{"formula": "cubic Pd", "sg": "Fm3̄m", "case": "in tension along [111], other stresses relaxed", "xc": "r2SCAN meta-GGA", "remark": "not checked against measurements; a lower, probably false magnetic state was set aside; in r2SCAN an instability sets in before the peak", "engineering strain at the peak of the tensile stress–strain curve [%]": 27.5}
{"formula": "cubic CuBe", "sg": "Pm3̄m", "case": "in tension along [110], other stresses relaxed", "xc": "DFT (PBEsol)", "remark": "not checked against measurements; in r2SCAN an instability sets in before the peak", "engineering strain at the peak of the tensile stress–strain curve [%]": 22.5}
{"formula": "cubic Ag", "sg": "Fm3̄m", "case": "in tension along [111], other stresses relaxed", "xc": "r2SCAN meta-GGA", "remark": "not checked against measurements; in r2SCAN an instability sets in before the peak", "engineering strain at the peak of the tensile stress–strain curve [%]": 21.3}
{"formula": "orthorhombic Rh₂Si", "sg": "Pnma", "case": "Co2Si-type structure, axes b < a < c, in tension along [010], other stresses relaxed", "xc": "RPBE", "remark": "not checked against measurements; in r2SCAN an instability sets in before the peak", "engineering strain at the peak of the tensile stress–strain curve [%]": 17.5}
{"formula": "cubic AlSb", "sg": "F4̄3m", "case": "in tension along [111], other stresses relaxed", "xc": "r2SCAN meta-GGA", "remark": "not checked against measurements", "engineering strain at the peak of the tensile stress–strain curve [%]": 17.5}
{"formula": "cubic NbN", "sg": "Fm3̄m", "case": "in tension along [211], other stresses relaxed", "xc": "DFT (PBEsol)", "remark": "not checked against measurements; in r2SCAN the structure is unstable, or nearly so, even before it's strained; earlier instabilities weren't tested", "engineering strain at the peak of the tensile stress–strain curve [%]": 25}